DFT results

1. monoclinic ZrO2 [No. 14], N_O–N_O pair, charge +1, spin 1/2, on the O site with 3 Zr at a mean 2.09 Å and the O site with 3 Zr at a mean 2.09 Å, about C1 symmetry, nucleus: Zr with 6 O at 2.09 to 2.27 Å and 1 N at 2.22 Å, 3.03 Å from the atom with the most spin: DD-PBE0 on HSE06 geometries (remark: the isotropic part is numerically unsure by about 3 MHz; the isotropic part lacks core polarization) isotropic hyperfine parameter a for zirconium-91 -59.6 MHz
2. HfZrO4 [No. 7], W_Hf–Sr_Hf pair, polar orthorhombic phase, Hf and Zr in alternate (001) planes, charge +1, spin 1/2, about C1 symmetry, nucleus: Zr with 7 O at 2.02 to 2.33 Å, 2.1 Å from the atom with the most spin: DD-PBE0 on HSE06 geometries (remark: this charge is never the stable one; the isotropic part is numerically unsure by about 3 MHz; the isotropic part lacks core polarization) isotropic hyperfine parameter a for zirconium-91 14.7 MHz
3. zircon-type ZrSiO4, V_Si–V_O pair, charge -3, spin 1/2, about Cs symmetry, nucleus: Zr with 7 O at 2.14 to 2.30 Å, with the most spin: DFT-HSE06 (remark: hardly checked against measurements for such a metal; much of the isotropic part may be the PAW potential's error; the isotropic part is numerically unsure by about 3 MHz; the orbital term is left out, and may be large; the isotropic part lacks core polarization) isotropic hyperfine parameter a for zirconium-91 -79.9 MHz